{"compound": "α-Al2O3", "space_group": "R-3c", "system": "Mg on Al's site next to Zn on Al's site, charge +1, spin 3/2, about C1 symmetry, nucleus: O with 3 Al at 1.88 to 1.99 Å and 1 Zn at 2.07 Å, 4.72 Å from the atom with the most spin", "method": "r2SCAN on HSE06 geometries", "remark": "in a test radical the isotropic part was over 25% off the all-electron value", "¹⁷O Fermi contact term [MHz]": -13.0, "axial component of the ¹⁷O hyperfine tensor, (A∥ − A_iso)/2 [MHz]": -12.9}
{"compound": "monoclinic HfO2", "space_group": "P21/c", "system": "Re on Hf's site, charge +2, spin 1/2, about C1 symmetry, nucleus: O with 1 Re at 1.98 Å and 2 Hf at 2.11 to 2.12 Å, 1.98 Å from the atom with the most spin", "method": "r2SCAN on HSE06 geometries", "remark": "in a test radical the isotropic part was over 25% off the all-electron value", "¹⁷O Fermi contact term [MHz]": -2.95, "axial component of the ¹⁷O hyperfine tensor, (A∥ − A_iso)/2 [MHz]": -4.60}
{"compound": "m-zirconium dioxide", "system": "C substitutional on O adjacent to a Hf substitutional on Zr, charge +1, spin 1/2, on the O site with 3 Zr at a mean 2.09 Å, about C1 symmetry, nucleus: O with 2 Zr at 2.06 to 2.11 Å and 1 Hf at 2.08 Å, 2.77 Å from the atom with the most spin", "method": "DD-PBE0 on HSE06 geometries", "¹⁷O Fermi contact term [MHz]": -10.9, "axial component of the ¹⁷O hyperfine tensor, (A∥ − A_iso)/2 [MHz]": -4.01, "¹⁷O quadrupolar coupling constant C_Q [MHz]": -0.87, "local spin population from Voronoi analysis [electrons]": 0.026}
{"compound": "HfSiO4", "space_group": "I41/amd", "system": "Al on Si's site next to interstitial H, charge +1, spin 1/2, about C1 symmetry, nucleus: O with 1 Si at 1.64 Å and 2 Hf at 2.17 to 2.31 Å, 2.77 Å from the atom with the most spin", "method": "PBEsol on HSE06 geometries", "¹⁷O Fermi contact term [MHz]": -2.80, "axial component of the ¹⁷O hyperfine tensor, (A∥ − A_iso)/2 [MHz]": -5.26, "¹⁷O quadrupolar coupling constant C_Q [MHz]": -2.16, "local spin population from Voronoi analysis [electrons]": 0.032}
{"compound": "HfZrO4", "space_group": "Pc", "system": "Pt on Hf's site, polar orthorhombic phase, Hf and Zr in alternate (001) planes, charge +1, spin 1/2, about C1 symmetry, nucleus: O with 1 Pt at 2.03 Å, 2 Zr at 2.13 to 2.28 Å and 1 Hf at 2.47 Å, 3.16 Å from the atom with the most spin", "method": "DFT-HSE06", "¹⁷O Fermi contact term [MHz]": -6.96, "axial component of the ¹⁷O hyperfine tensor, (A∥ − A_iso)/2 [MHz]": -6.77, "¹⁷O quadrupolar coupling constant C_Q [MHz]": -6.48, "electric field gradient asymmetry parameter": 0.22, "local spin population from Voronoi analysis [electrons]": 0.037, "net s-electron spin within the atom's projector augmented-wave sphere [electrons]": 0.001}
{"compound": "MgO", "space_group": "Fm-3m", "system": "Nb on Mg's site, charge 0, spin 3/2, about Oh symmetry, nucleus: O with 5 Mg at 2.02 to 2.12 Å and 1 Nb at 2.21 Å, 2.21 Å from the atom with the most spin, mean of 6 alike", "method": "DFT-HSE06", "¹⁷O Fermi contact term [MHz]": 0.09, "axial component of the ¹⁷O hyperfine tensor, (A∥ − A_iso)/2 [MHz]": 2.09, "¹⁷O quadrupolar coupling constant C_Q [MHz]": -0.67, "electric field gradient asymmetry parameter": 0.00, "local spin population from Voronoi analysis [electrons]": 0.102, "spin-up minus spin-down p occupation in the atom's PAW sphere [electrons]": 0.032}
{"compound": "alpha-quartz silicon dioxide", "system": "As substitutional on Si adjacent to a Ga substitutional on Si, charge -1, spin 1/2, about C1 symmetry, nucleus: O with 1 Si at 1.62 Å and 1 As at 1.88 Å, 1.88 Å from the atom with the most spin", "method": "PBEsol on HSE06 geometries", "remark": "this charge is never the stable one", "¹⁷O Fermi contact term [MHz]": -85.8, "axial component of the ¹⁷O hyperfine tensor, (A∥ − A_iso)/2 [MHz]": -40.4, "local spin population from Voronoi analysis [electrons]": 0.241}